Computed values

Q: What does DFT (PBE) give for the (110) surface of LiCoO2 (P4/mmm) (4.2 Å film)?
A: The surface energy is 0.35 J/m².